Computed values

Within r²SCAN, a Ta₇AuBa₈O₁₆N₈(1 0 0) slab in P4mm is found to have a surface energy γ of 1.01 J m-2. Ca3SnTe4 in P4/mmm was studied in r2SCANh, where its calculated minimum vertical gap between the valence and conduction bands equals 1.15 eV, its calculated E_g^SOC equals 1.00 eV, its density equals 4.77 g/cc and its energy relative to the most stable decomposition products equals 12 meV per atom. a Sn₂InAgBa(1 0 1) slab in I-4m2 was studied in r2SCAN+rVV10, where its surface energy γ equals 0.67 J m-2. Within r²SCAN, V₃ErO₉ in C2/c is found to have a volume per atom of 18.0 Å³/atom.